[r²SCAN] ReSTe (space group F-43m), (001) surface, 10.0 Å film (remark: doubtful: it includes the strain energy of another functional's geometry): E_surf = 0.56 J m⁻²
[LDA] SnGe4Se2Te3(010) surface (space group Cm, monoclinic), 6.2 Å thick film (remark: doubtful: it includes the strain energy of another functional's geometry): E_surf = 0.50 J m⁻²
[GGA-PBEsol] Ge(0001) surface (space group P63/mmc, hexagonal), 7.4 Å thick film (remark: doubtful): E_surf = 0.51 J m⁻²; vs observed: Ge (Fd-3m): surface energy 1.06 J/m² ({111} implied)
[PET-OMAD-S (machine-learned potential)] NbTiZrN3(010) surface (space group Imm2, orthorhombic), 6.6 Å thick film: E_surf = 1.22 J m⁻²
[r²SCAN] Hf4N3(11-20) surface (space group R3m, rhombohedral), 6.4 Å thick film (remark: doubtful: it includes the strain energy of another functional's geometry): E_surf = 2.56 J m⁻²
[LDA] NiCo3Si2(010) surface (space group P21/m, monoclinic), 5.5 Å thick film: E_surf = 2.81 J m⁻²
[GGA-PBEsol] Ga3AsP2(100) surface (space group Cmc21, orthorhombic), 17.5 Å thick film: E_surf = 0.76 J m⁻²
[PET-OMat-S (machine-learned potential)] ZnCdSSe(11-20) surface (space group P3m1, trigonal), 6.1 Å thick film: E_surf = 0.30 J m⁻²